Calculated properties

DFT-HSE06 run on interstitial H near the interface of amorphous Al2O3 on amorphous Si3N4, 1.1 Å into the amorphous Si3N4 from interface 2, bonded to 1 O at charge +1, bonded to 1 Al + 1 Si at charge -1 (remark: one site in one model; a metastable level; this method missed its lab check) finished: ε_vert(0→-1) − E_VBM(a-Si3N4) = 2.45 eV, reorganisation energy released in charge state -1 after vertical charge transition from 0 = 1.38 eV, ε_vert(-1→0) − E_VBM(a-Si3N4) = -0.05 eV, reorganisation energy released in charge state 0 after vertical charge transition from -1 = 1.11 eV, configuration coordinate displacement ΔQ for the 0/-1 transition = 2.3 amu^½ Å